DFT results

TlAuI6 (C2/m) by DFT (PBEsol) → incompressibility 11 GPa
wolframite-type MgMoO4 (P2/c), Ge substituting for O (next to 1 Mg and 2 Mo), 1 in 16 by vdW-DF-cx (remark: doubtful: it includes the strain energy of another functional's geometry) → energy of substitution 6.81 eV
rhombohedral LaScSe2 (R-3m), (11-20) surface, thickness t = 7.9 Å by DFT (r2SCAN) → theoretical band gap E_g 0.00 eV
orthorhombic Ca2MgSbBi (Cmc21), neutral antisite Ca on the Mg sublattice, cell size N_atoms = 30 by HISS → theoretical largest eigenvalue gap in the neighborhood of the Fermi level 1.047 eV, theoretical E_LUMO − E_HOMO 1.047 eV
tetragonal In2SnSe (I-42d), (110) surface, thickness t = 9.0 Å by DFT (r2SCAN) → average nearest-neighbor distance ⟨d_NN⟩ 2.745 angstrom, extent of the slab's atomic coordinates along the surface normal 7.854 angstrom, shortest interatomic distance 2.695 angstrom
tetragonal BaLa2Zn3 (P4/mmm), neutral antisite Zn on the La sublattice, 24-atom cell, μ_i = μ_i(pure element) by DFT (r2SCAN) → formation energy E_f 0.97 eV
RuSn (Cmmm) by PET-OMat-S (machine-learned potential) → atomic volume 20.0 Å3/atom
trigonal Ni2AuSn2 (P3m1), (11-20) surface, thickness t = 8.5 Å by SevenNet-0 (machine-learned potential) → E_surf 0.73 J m-2